{"formula": "ZrSiAs", "sg": "P4/nmm", "case": "(001) face", "xc": "r²SCAN", "workfunction [eV]": 5.09}
{"formula": "MoHf4Ge3", "sg": "I4/mcm", "case": "(111) face", "xc": "r²SCAN", "workfunction [eV]": 4.09}